With PBEsol, we obtain for AlAu₃O₆ (C2/m) (+1% uniaxial strain along [010], other dimensions held) a calculated smallest direct gap of 0.997 eV.